DFT results

B3LYP-D4/C-PCM predicts that the fourth transition state in the aqueous cleavage of the Si-N bond of Si(NH2)3-NHSi(OH)3 (a cluster model of silicon nitride) by F⁻ (3 further explicit waters, etchant at 1 mol/L, associative path; at this point: H transfer) has a Si-N distance (bond to the leaving group) of 2.027 Å and a magnitude of the imaginary frequency of 958 cm-1.

B3LYP-D4/C-PCM predicts that the second intermediate in the aqueous cleavage of the Si-N bond of Si(NHSiH3)(OSiH3)(OH)-NHSiH3 (a cluster model of silicon oxynitride) by HF (3 further explicit waters, etchant at 1 mol/L, associative path; at this point: adduct) has a Si-N distance (bond to the leaving group) of 2.019 Å, a Si-F distance (new bond) of 1.716 Å and an angle between the new bond and the bond to the leaving group of 178 degrees.

B3LYP-D4/C-PCM gives the first intermediate in the aqueous cleavage of the Si-N bond of Si(NH2)3-NHCH3 (a cluster model of SiCN) by water (helped by H3PO4) (3 further explicit waters, etchant at 1 mol/L, associative path; at this point: adduct) a Si-N distance (bond to the leaving group) of 1.985 Å, a Si-O distance (new bond) of 1.882 Å and an angle between the new bond and the bond to the leaving group of 178 degrees.

B3LYP-D4/C-PCM predicts that the fourth transition state in the aqueous cleavage of the Si-N bond of SiF3-N(SiH3)2 (a cluster model of silicon nitride) by HF (3 further explicit waters, etchant at 1 mol/L, associative path; at this point: Si-N breaks) has a Si-N distance (bond to the leaving group) of 3.307 Å and a magnitude of the imaginary frequency of 41 cm-1.

B3LYP-D4/C-PCM predicts that the second transition state in the aqueous cleavage of the Si-N bond of Si(OSiH3)3-NHSiH3 (a cluster model of silicon oxynitride) by F⁻ (3 further explicit waters, etchant at 1 mol/L, associative path; at this point: 2 H transfers) has a Si-N distance (bond to the leaving group) of 1.813 Å and a magnitude of the imaginary frequency of 1060 cm-1.

B3LYP-D4/C-PCM predicts that the first transition state in the aqueous cleavage of the Si-N bond of Si(NH2)2F-NHSiH3 (a cluster model of silicon nitride) by HF2⁻ with NH4⁺ (3 further explicit waters, etchant at 1 mol/L, its parts already together, associative path; at this point: Si-F forms) has a Si-N distance (bond to the leaving group) of 1.689 Å, a magnitude of the imaginary frequency of 61 cm-1, a Si-F distance (forming bond) of 2.816 Å and an angle between the forming bond and the bond to the leaving group of 84 degrees.

B3LYP-D4/C-PCM gives the second intermediate in the aqueous cleavage of the Si-N bond of Si(NH2)2F-NHSiH3 (a cluster model of silicon nitride) by water (helped by H2PO4⁻) (3 further explicit waters, etchant at 1 mol/L, associative path; at this point: adduct) a Si-N distance (bond to the leaving group) of 1.717 Å, a Si-O distance (new bond) of 1.850 Å and an angle between the new bond and the bond to the leaving group of 91 degrees.

B3LYP-D4/C-PCM predicts that the second transition state in the aqueous cleavage of the Si-N bond of Si(OH)3-NHSiH3 (a cluster model of silicon nitride) by HF with acetic acid (3 further explicit waters, etchant at 1 mol/L, its parts already together, associative path; at this point: Si-N breaks) has a Si-N distance (bond to the leaving group) of 2.429 Å and a magnitude of the imaginary frequency of 137 cm-1.

B3LYP-D4/C-PCM predicts that the fifth transition state in the aqueous cleavage of the Si-N bond of Si(NH2)2F-NHSiH3 (a cluster model of silicon nitride) by H2F3⁻ (3 further explicit waters, etchant at 1 mol/L, associative path; at this point: 2 H transfers) has a Si-N distance (bond to the leaving group) of 1.873 Å and a magnitude of the imaginary frequency of 796 cm-1.

B3LYP-D4/C-PCM gives the second transition state in the aqueous cleavage of the Si-N bond of Si(NH2)2(OH)-N(SiH3)2 (a cluster model of silicon nitride) by acid hydrolysis with H3O⁺ (3 further explicit waters, etchant at 1 mol/L, associative path; at this point: 3 H transfers) a Si-N distance (bond to the leaving group) of 1.756 Å and a magnitude of the imaginary frequency of 370 cm-1.

B3LYP-D4/C-PCM gives the fifth intermediate in the aqueous cleavage of the Si-N bond of Si(NH2)3-N(CH3)SiH3 (a cluster model of SiCN) by acid hydrolysis with H3O⁺ (3 further explicit waters, etchant at 1 mol/L, associative path; at this point: adduct) a Si-N distance (bond to the leaving group) of 1.962 Å.

B3LYP-D4/C-PCM gives the intermediate in the aqueous cleavage of the Si-N bond of Si(OH)3-NHCH3 (a cluster model of SiCN) by acid hydrolysis with H3O⁺ (3 further explicit waters, etchant at 1 mol/L, associative path; at this point: adduct) a Si-N distance (bond to the leaving group) of 1.928 Å.

B3LYP-D4/C-PCM predicts that the third intermediate in the aqueous cleavage of the Si-N bond of Si(NH2)2F-NHSiH3 (a cluster model of silicon nitride) by water (helped by F⁻) (3 further explicit waters, etchant at 1 mol/L, associative path; at this point: adduct) has a Si-N distance (bond to the leaving group) of 2.053 Å, a Si-O distance (new bond) of 1.592 Å and an angle between the new bond and the bond to the leaving group of 90 degrees.

B3LYP-D4/C-PCM gives the 2nd Si-N hydrolysis intermediate (Si nitride model cluster: Si(NHSiH3)2F-NHSiH3, assisting species: H3PO4, solvent: water) (3 further explicit waters, etchant at 1 mol/L, associative path; at this point: adduct) a Si-N distance (bond to the leaving group) of 1.719 Å, a Si-O distance (new bond) of 1.810 Å and an angle between the new bond and the bond to the leaving group of 89 degrees.

B3LYP-D4/C-PCM gives the second transition state in the aqueous cleavage of the Si-N bond of Si(NHSiH3)(OSiH3)(OH)-NHSiH3 (a cluster model of silicon oxynitride) by OH⁻ (3 further explicit waters, etchant at 1 mol/L, associative path; at this point: H transfer) a Si-N distance (bond to the leaving group) of 1.946 Å and a magnitude of the imaginary frequency of 1043 cm-1.

ωB97X-D3(BJ) gives the gas-phase reaction Si(CH3)2(N(CH3)2)2 + Si(OH)(OSiH3)3 → Si(OH)(CH3)2(N(CH3)2) + Si(OSiH3)3(N(CH3)2) (second reactant: a molecular model of a lone silanol; surface modeled: silica) a Si-N distance (reacting bond in the first reactant) of 1.73 Å, a Si-N Mayer bond order (reacting bond in the first reactant) of 1.09, a Hirshfeld charge on the Si in the first reactant of 0.43 e, a Si-O distance (reacting bond in the second reactant) of 1.63 Å, a Si-O Mayer bond order (reacting bond in the second reactant) of 1.34 and a Hirshfeld charge on the Si at the reaction site in the second reactant of 0.61 e.